Computed values

* CaCuBN (P4/nmm, No. 129), Pb_Ca, 1 out of 8: DFT-LDA density of states within about 0.4 eV of the Fermi level 0.266 states/eV per atom
* scandium niobium arsenide ScNbAs (P4/nmm, No. 129), Sn_Nb, 1 out of 8: GGA-PBEsol density of states within about 0.4 eV of the Fermi level 0.622 states/eV per atom
* Zr-Ti-V compound ZrTi₃V₈ (P3m1, No. 156), Fe_V (site 1 of 4), 1 out of 24: r²SCAN+rVV10 density of states within about 0.4 eV of the Fermi level 1.653 states/eV per atom
* tin silicide SnSi₇ (P2₁/m, No. 11), Al_Sn, Al doping level: 25%: optB88-vdW density of states within about 0.4 eV of the Fermi level 0.079 states/eV per atom
* Sr-Pd-Au-Ga compound Sr₂Pd₄AuGa₃ (P4̄m2, No. 115), V_Sr⁰, cell size N_atoms = 30: r²SCAN+SOC density of states within about 0.4 eV of the Fermi level 0.397 states/eV per atom
* Y2PtSi3 (Fmmm), Lu substituting for Y (next to 4 Pt and 8 Si), 1 in 8: HSE density of states within about 0.4 eV of the Fermi level 0.294 states/eV per atom
* NiSeS, N substituting for S in a sheet, 25% N: DFT-LDA density of states within about 0.4 eV of the Fermi level 0.633 states/eV per atom
* SrCuAs (P63/mmc), Sn substituting for As, 6.25% Sn: GGA-PBEsol density of states within about 0.4 eV of the Fermi level 0.136 states/eV per atom
* delafossite PdCoO2 (R-3m), Bi substituting for Co, 25% Bi: SCAN density of states within about 0.4 eV of the Fermi level 0.447 states/eV per atom
* Co₄N (tetracobalt nitride) (Pm3̄m, No. 221), Sn_Co (12-fold site), 1 out of 32: AM05 density of states within about 0.4 eV of the Fermi level 1.235 states/eV per atom, spin polarisation near the Fermi level -69.62 %, net spin moment of the cell 45.79 μB, largest spin moment on one atom 1.917 μB
* Sc-Zr-In compound ScZr₄In (C2/m, No. 12), Nb_Sc, 1 out of 6: HSE density of states within about 0.4 eV of the Fermi level 0.755 states/eV per atom
* titanium silicide Ti₅Si (R32, No. 155), V_Si⁰, cell size N_atoms = 24: DFT-LDA density of states within about 0.4 eV of the Fermi level 1.171 states/eV per atom
* Hf4SSe6Te (P3m1): r²SCAN+D3(BJ) density of states within about 0.4 eV of the Fermi level 0.176 states/eV per atom
* zirconium rhenium selenide ZrReSe₄ (P1̄, No. 2), V_Re⁰, cell size N_atoms = 36: rVV10 density of states within about 0.4 eV of the Fermi level 0.496 states/eV per atom
* lanthanum ruthenium antimonide LaRu₂Sb₂ (Cmme, No. 67), Pt_Ru (5-fold site), 1 out of 12: HISS density of states within about 0.4 eV of the Fermi level 0.383 states/eV per atom
* zirconium gallium carbide Zr₁₀Ga₆C (P3̄1m, No. 162), V_Zr⁰ (site 1 of 3), cell size N_atoms = 34: r²SCAN+SOC density of states within about 0.4 eV of the Fermi level 0.783 states/eV per atom